Calculated properties

Crystal, Symmetry, Case, Functional, Remark, Result
cubic Ga4As3Bi, No. 215, -, PET-OMAD-S (machine-learned potential), -, shear modulus (VRH average) 30.85 GPa; Hill-averaged Young's modulus 77.91 GPa; elastic stiffness constant C11 82.97 GPa; elastic stiffness constant C12 40.55 GPa; elastic stiffness constant C44 39.67 GPa; Poisson's ratio from the Hill-averaged bulk and shear moduli 0.263
trigonal YAgS2, No. 156, -, CAM-B3LYP, -, "theoretical direct gap Eg,dir 6.138 eV"
trigonal AgSnGaF6, No. 149, -, DD-RSH-CAM, -, "theoretical direct gap Eg,dir 6.868 eV"
monoclinic AlSeF, No. 12, -, r2SCAN+D3(BJ), -, atomic volume 19.2 Å^3/atom
MgLu2GeO6, R-3, -, HSE06, -, theoretical Eg 6.32 eV
trigonal TiSnS2Se2, No. 164, -, HSE06+D3(BJ), -, theoretical Eg 0.49 eV
tetragonal HfV2In4, No. 139, -, PBEsol, -, theoretical Eg 0.00 eV
Ag2CuAl3, Cmmm, on the lattice of Ru2CuAl3, PET-OMat-S (machine-learned potential), -, lowest zone-center optical phonon frequency (negative if imaginary) 63.60 cm^-1
Ti2InC, P63/mmc, -0.75% uniaxial strain along [0001], PBEsol+DMFT, -, largest lasting magnetic moment of any d shell in the paramagnetic regime 0.035 μB; instantaneous d-shell moment (maximum over sites) 1.559 μB; quasiparticle mass enhancement 1.113
tetragonal Cd4ZnTe5, No. 119, -, N12, -, orientationally averaged effective hole mass (harmonic average) 0.156 m₀
MgCd2S2Te, P3m1, +3% biaxial strain in the (0001) plane, SevenNet-l3i5 (machine-learned potential), -, strain energy per atom 11.84 meV per atom; mean biaxial stress (tension positive) 2.178 GPa
rhombohedral SrRhCl6, No. 166, -, PBEsol, without LO-TO splitting, highest phonon wavenumber at q = 0 (without LO–TO splitting) 339 cm^-1
orthorhombic CuIr3, No. 65, -2.4% [100] uniaxial strain, PBEsol, -, density of states N(E) averaged over approximately EF ± 0.2 eV 1.433 states/eV per atom; ⟨vF⟩ 3.445 10⁵ m/s; strain energy per atom 9.274 meV per atom; axial stress under uniaxial loading (tensile positive) -9.825 GPa
tetragonal Na2CdGeSe4, No. 82, -, r2SCAN+D3(BJ)-ATM, -, orientationally averaged effective hole mass (harmonic average) 0.569 m₀
orthorhombic RuPdZnGa, No. 47, -, PET-OMAD-S (machine-learned potential), -, shear modulus (VRH average) 77.20 GPa; Hill-averaged Young's modulus 202.2 GPa; Poisson's ratio from the Hill-averaged bulk and shear moduli 0.310; polycrystalline longitudinal elastic wave velocity vl 5.155 km/s; transverse elastic wave velocity in the polycrystal 2.707 km/s; elastic Debye temperature θD 378.5 K
tetragonal Al3P2Bi, No. 115, -, r²SCAN, -, formation energy -0.41 eV/atom